Simulation summary

r2SCAN meta-GGA predicts that Ca3LaIn2 intermetallic in Pmc2_1, orthorhombic has a plasma frequency of 1.78 eV, a rms Fermi velocity of 2.22 ×10⁵ m/s, a resistivity times mean free path of 37.5 ×10⁻¹⁶ Ω m², a lowest plasma frequency of 1.65 eV, a highest plasma frequency of 1.91 eV and a resistivity times mean free path along best axis of 31.8 ×10⁻¹⁶ Ω m².
r2SCAN+rVV10 predicts that Rb3Pb2CeS6 (rubidium lead cerium sulfide) in C2/m, monoclinic has a plasma frequency of 1.51 eV, a rms Fermi velocity of 2.06 ×10⁵ m/s, a resistivity times mean free path of 46.8 ×10⁻¹⁶ Ω m², a lowest plasma frequency of 0.29 eV, a highest plasma frequency of 1.85 eV and a resistivity times mean free path along best axis of 31.1 ×10⁻¹⁶ Ω m².